Simulation summary

compound	symmetry	system	method	remark	result
monoclinic BaSn$_2$O$_3$(110) surface	No. 15	5.0 Å film	DFT-HSE06	-	mean nearest-neighbour distance 2.149 angstrom; geometric slab thickness excluding atomic radii 3.140 angstrom; minimum distance between any two atoms 2.032 angstrom
tetragonal YRuSb$_2$(100) surface	No. 129	13.0 Å film	DFT-r2SCAN	-	mean nearest-neighbour distance 2.769 angstrom; geometric slab thickness excluding atomic radii 11.66 angstrom; minimum distance between any two atoms 2.531 angstrom
Mn$_3$Sn$_2$	-	slab cut parallel to the (10$\bar{1}$1) plane, about 9 Å thick, with Pb for the outermost Sn	DFT-PBEsol	doubtful	mean nearest-neighbour distance 2.456 angstrom; height difference Δz between the highest and lowest atoms 8.749 angstrom; separation between a replacement atom and the closest atom in the rest of the thin film 2.763 angstrom
h-BN	-	two-dimensional (2D) nanosheet, 5 layers	r²SCAN+rVV10	-	mean nearest-neighbour distance 1.445 angstrom; height difference Δz between the highest and lowest atoms 13.10 angstrom; average interlayer spacing 3.275 angstrom
CoPt2Ge4	C2/m	(110) surface, 9.5 Å film	DFT-r2SCAN	-	mean nearest-neighbour distance 2.364 angstrom; geometric slab thickness excluding atomic radii 8.419 angstrom; minimum distance between any two atoms 2.275 angstrom
MgYPt2	Fm-3m	(110) surface, 9.4 Å film	DFT-r2SCAN	-	mean nearest-neighbour distance 2.779 angstrom; geometric slab thickness excluding atomic radii 7.470 angstrom; minimum distance between any two atoms 2.738 angstrom
inverse perovskite Ba$_3$SiO(001) surface	-	3.7 Å film	DFT-HSE06	-	mean nearest-neighbour distance 2.705 angstrom; geometric slab thickness excluding atomic radii 2.207 angstrom; minimum distance between any two atoms 2.508 angstrom
tetragonal NaLiSeO$_4$(100) surface	No. 82	7.9 Å film	DFT-HSE06	-	mean nearest-neighbour distance 1.764 angstrom; geometric slab thickness excluding atomic radii 7.321 angstrom; minimum distance between any two atoms 1.621 angstrom
tetragonal V$_7$Rh(100) surface	No. 139	4.2 Å film	DFT-r2SCAN	-	mean nearest-neighbour distance 2.400 angstrom; geometric slab thickness excluding atomic radii 2.113 angstrom; minimum distance between any two atoms 2.361 angstrom
cubic VCo$_3$(311) surface	No. 221	6.3 Å film	DFT-PBEsol	doubtful	mean nearest-neighbour distance 2.344 angstrom; geometric slab thickness excluding atomic radii 5.051 angstrom; minimum distance between any two atoms 2.274 angstrom
cubic TaNbWMo(110) surface	No. 216	4.5 Å film	DFT-r2SCAN	-	mean nearest-neighbour distance 2.657 angstrom; geometric slab thickness excluding atomic radii 2.222 angstrom; minimum distance between any two atoms 2.649 angstrom
tetragonal Ag$_5$Ga$_4$(110) surface	No. 139	14.0 Å film	DFT-r2SCAN	-	mean nearest-neighbour distance 2.802 angstrom; geometric slab thickness excluding atomic radii 12.04 angstrom; minimum distance between any two atoms 2.770 angstrom
tetragonal U$_2$Ru$_2$Sn(100) surface	No. 127	7.5 Å film	DFT-r2SCAN	-	mean nearest-neighbour distance 2.674 angstrom; geometric slab thickness excluding atomic radii 5.755 angstrom; minimum distance between any two atoms 2.618 angstrom
trigonal Zr$_4$CN$_3$(11$\bar{2}$0) surface	No. 164	6.4 Å film	DFT-r2SCAN	-	mean nearest-neighbour distance 2.151 angstrom; geometric slab thickness excluding atomic radii 4.769 angstrom; minimum distance between any two atoms 2.076 angstrom
rhombohedral Sr$_2$ScBiO$_6$(11$\bar{2}$0) surface	No. 148	8.7 Å film	DFT-HSE06	-	mean nearest-neighbour distance 2.096 angstrom; geometric slab thickness excluding atomic radii 7.960 angstrom; minimum distance between any two atoms 1.883 angstrom
rhombohedral FeCoPtNi(11$\bar{2}$0) surface	No. 160	6.5 Å film	DFT-PBEsol	-	mean nearest-neighbour distance 2.395 angstrom; geometric slab thickness excluding atomic radii 5.369 angstrom; minimum distance between any two atoms 2.275 angstrom
tetragonal ScZrN$_2$(110) surface	No. 123	4.5 Å film	DFT-r2SCAN	-	mean nearest-neighbour distance 2.193 angstrom; geometric slab thickness excluding atomic radii 2.300 angstrom; minimum distance between any two atoms 2.192 angstrom
tetragonal SrIrGe$_3$(100) surface	No. 107	6.7 Å film	DFT-r2SCAN	-	mean nearest-neighbour distance 2.607 angstrom; geometric slab thickness excluding atomic radii 4.674 angstrom; minimum distance between any two atoms 2.404 angstrom
monoclinic In$_2$GaAl$_2$As$_5$(100) surface	No. 5	13.9 Å film	DFT-r2SCAN	-	mean nearest-neighbour distance 2.507 angstrom; geometric slab thickness excluding atomic radii 12.95 angstrom; minimum distance between any two atoms 2.401 angstrom
monoclinic Pb$_2$PdCl$_6$(001) surface	No. 14	4.0 Å film	DFT-HSE06	-	mean nearest-neighbour distance 2.447 angstrom; geometric slab thickness excluding atomic radii 3.376 angstrom; minimum distance between any two atoms 2.308 angstrom
Ba$_3$Sr	-	slab cut parallel to the (001) plane, about 14 Å thick ({110} on the underlying cubic axes), with Hg for the outermost Ba	DFT-PBEsol	-	mean nearest-neighbour distance 3.161 angstrom; height difference Δz between the highest and lowest atoms 9.810 angstrom; separation between a replacement atom and the closest atom in the rest of the thin film 3.267 angstrom
orthorhombic MnFe$_2$Ni$_3$(110) surface	No. 38	6.1 Å film	DFT-PBEsol	-	mean nearest-neighbour distance 2.383 angstrom; geometric slab thickness excluding atomic radii 4.987 angstrom; minimum distance between any two atoms 2.292 angstrom
Co$_3$Pd	-	slab cut parallel to the (0001) plane, about 8 Å thick, with Ni for the outermost Pd	DFT-PBEsol	-	mean nearest-neighbour distance 2.400 angstrom; height difference Δz between the highest and lowest atoms 5.954 angstrom; separation between a replacement atom and the closest atom in the rest of the thin film 2.424 angstrom
orthorhombic MoCo$_3$(100) surface	No. 59	4.0 Å film	DFT-r2SCAN	doubtful	mean nearest-neighbour distance 2.420 angstrom; geometric slab thickness excluding atomic radii 1.996 angstrom; minimum distance between any two atoms 2.414 angstrom